DFT results

Crystal; Symmetry; System; Theory; Orientationally averaged effective hole mass (harmonic average) [m_e]
GeSiO₄; #65; +1.6% uniaxial strain along [100], other dimensions held; GLLB-SC; 1.633